DFT results

SrCaZn2O4 (P21/c); HSE; theoretical energy gap 3.88 eV
cubic MgTiRuSi (magnesium titanium ruthenium silicide) (F4̄3m, no. 216); HSE; theoretical energy gap 1.59 eV
rhombohedral NaY₃Se₄ (sodium yttrium selenide) (R3̄m, no. 166); r²SCAN; theoretical energy gap 0.00 eV
orthorhombic C₄H₁₁NBr₂ (Pnma, no. 62); DD-RSH-CAM with spin-orbit coupling; theoretical energy gap 7.50 eV